First-principles data

| compound | space group | method | result |
|---|---|---|---|
| Ba5Sb2O2 | Cc | r²SCAN+rVV10 | crystal density 5.12 g/cc; formation energy with respect to competing phases 37 meV/atom; energy of cohesion 4.49 eV/atom |
| CoFeSi2 | P21, No. 4 | DFT (r2SCAN) | crystal density 6.63 g/cc; formation energy with respect to competing phases -12 meV/atom; energy of cohesion 5.08 eV/atom; electronic DOS g(E_F) 0.14 per eV per atom |